formula, symmetry, method, mean specific surface energy of the Wulff polyhedron [J/m^2], Wulff area fraction of the main facet family [%], degree of flatness of the equilibrium particle shape, elongation of the Wulff shape, sphericity of the Wulff shape
C3Cl2Hf2Zr2, P-3m1, r2SCAN+D4, 0.26, 88, 13.40, 1, 0.37